tetragonal Cd2SO (space group P4/mmm) by PBEsol => cell volume per atom 16.5 Å^3/atom